{"compound": "reaction Mo((CH3)3CN)2(N(CH3)2)2* + H* → Mo((CH3)3CN)2(N(CH3)2)* + HN(CH3)2* on Mo(321)", "method": "optB88-vdW//rev-vdW-DF2", "remark": "the same calculation in rev-vdW-DF2 missed its lab check; only an estimate, as no saddle converged", "activation energy relative to the separately adsorbed reactants [eV]": 1.71}
{"compound": "CHCHCHCHCHCH + O → CHCHCHCHCHC + OH reaction with all species adsorbed on Rh(111)", "method": "rev-vdW-DF2", "remark": "this method missed its lab check", "activation energy relative to the separately adsorbed reactants [eV]": 1.41}
{"compound": "cyclo[C(CHCH)CHCHCHCHCH]* + O* → cyclo[C(CHC)CHCHCHCHCH]* + OH* on Ru(10-11)", "method": "rev-vdW-DF2", "remark": "this method missed its lab check", "activation energy relative to the separately adsorbed reactants [eV]": 1.29}
{"compound": "ScI3 + AlI2 → AlI3 + ScI2 reaction with all species adsorbed on Al/Sc-terminated Al3Sc(111)", "method": "optB88-vdW//rev-vdW-DF2", "remark": "the same calculation in rev-vdW-DF2 missed its lab check; the barrier may be too low, as DFT didn't follow the whole path; a lower minimum lies just before the saddle; the top lies below the separated reactants or products", "activation energy relative to the separately adsorbed reactants [eV]": 0.50}
{"compound": "surface reaction Me-amd(ads) + N2H4(ads) → HMe-amd(ads) + NH2NH(ads) on Ir(111)", "system": "HMe-amd: N,N'-dimethylacetamidine, Me-amd: N,N'-dimethylacetamidinate", "method": "rev-vdW-DF2", "remark": "this method missed its lab check; the barrier may be too low, as DFT didn't follow the whole path", "activation energy relative to the separately adsorbed reactants [eV]": 0.66}
{"compound": "the reaction NCHO* + O* → NCO* + OH* on Cu(111)", "method": "rev-vdW-DF2", "remark": "this method missed its lab check", "activation energy relative to the separately adsorbed reactants [eV]": 1.16}
{"compound": "the reaction Rh(CH3CH(CH2)CH3)(CO)2* + H* → Rh(CO)2* + CH3CH(CH3)CH3* on Al/Rh-terminated RhAl(110)", "method": "optB88-vdW//rev-vdW-DF2", "remark": "the same calculation in rev-vdW-DF2 missed its lab check", "activation energy relative to the separately adsorbed reactants [eV]": 0.64}
{"compound": "the reaction IrCl(CO)3* + SiI3* → Ir(CO)3* + SiClI3* on Si-terminated IrSi(011) (axes b < a < c)", "method": "rev-vdW-DF2", "remark": "this method missed its lab check; further bonds break past the saddle", "activation energy relative to the separately adsorbed reactants [eV]": 1.10}
{"compound": "surface reaction Ti(C2H5)Br3* + H* → TiBr3* + C2H6* on the Al-terminated Al3Ti(110) surface", "method": "optB88-vdW//rev-vdW-DF2", "remark": "the same calculation in rev-vdW-DF2 missed its lab check", "activation energy relative to the separately adsorbed reactants [eV]": 0.82}